Computed values

Within DFT-r2SCAN, La2Rh4SbAs3 (P-4m2) is found to have a V_zz at the La nucleus of 3.09 ×10²¹ V/m², an EFG asymmetry parameter η at the La site of 0.81, a magnitude of the La quadrupole coupling constant of 15.4 MHz, a highest nuclear quadrupole resonance frequency of lanthanum of 3.07 MHz, a V_zz at the Sb nucleus of -17.4 ×10²¹ V/m² and an EFG asymmetry parameter η at the Sb site of 0.00.
CoTa3(PO4)6 (P1) was studied in r2SCAN+U, where its V_zz at the Co nucleus equals 21.6 ×10²¹ V/m², its EFG asymmetry parameter η at the Co site equals 0.15, its magnitude of the Co quadrupole coupling constant equals 219 MHz and its highest nuclear quadrupole resonance frequency of cobalt equals 46.8 MHz.